DFT results

Formula & Symmetry & Case & Theory & Remark & Result \\
\hline
MoSeTe & P63mc & +1.5% biaxial strain in the (0001) plane & GW (G0W0@PBE) & - & calculated energy band gap 0.91 eV \\
Zn8Fe4Dy & Fmmm & - & PBE & - & enthalpy of formation -0.05 eV/atom \\
MnKP & P4/nmm & at 4 GPa & PBE & not the ground state & total magnetic moment per atom 0.43 μB/atom \\
ordered GaTe0.25Se0.25S0.5 & P3m1 & - & HSE06@PBE & - & calculated energy band gap 0.86 eV \\
ordered Sn0.625Si0.375 & P-43m & - & PBEsol & doubtful & polycrystalline shear modulus in the Voigt-Reuss-Hill approximation 26.69 GPa; Hill-averaged Young's modulus 69.00 GPa; C11 82.86 GPa; C12 41.71 GPa; C44 31.77 GPa; Poisson's ratio (Voigt–Reuss–Hill average) 0.292 \\
Ni3Zn3FeGe & P4mm & - & MACE-MPA-0 (machine-learned potential) & - & C44 52.06 GPa \\
ordered Mg0.75Zn0.25O & P3m1 & +3% biaxial strain in the (11-20) plane & PBEsol & - & a-axis length 3.336 angstrom; lattice parameter c 10.49 angstrom; D_calc 3.423 g/cm^3; average distance from each atom to its closest neighbor 1.992 angstrom; minimum first-shell coordination distance d_min of O 1.982 angstrom; distance from O to its farthest first-shell neighbor 2.021 angstrom \\
ordered Sr0.5Ca0.5TiO3 & Cmmm & -1% biaxial strain in the (001) plane & SevenNet-l3i5 (machine-learned potential) & - & energy relative to the unstrained structure 2.174 meV atom⁻¹; half-trace of the in-plane stress tensor (compression negative) -2.927 GPa \\
BaSrZr2O6 & Fm-3m & - & SevenNet-0+D3(BJ) (machine-learned potential) & - & bulk modulus B 161 GPa \\
NiV2 & Fm-3m & - & r²SCAN & - & DOS within ~0.2 eV of E_F 1.688 states/eV per atom; average Fermi velocity 2.502 10⁵ m/s \\
SnPbSeTe & P4/mmm & +2% uniaxial strain along [110], other dimensions held & PET-MAD-S 1.6 (machine-learned potential) & - & energy relative to the unstrained structure 3.869 meV atom⁻¹; σ_uniaxial (tensile > 0) 1.919 GPa \\
Ge2N2O & Cmc21 & -3% biaxial strain in the (010) plane & PBE & - & distance from O to its farthest first-shell neighbor 1.785 angstrom; lattice strain perpendicular to the (010) planes 1.218 % \\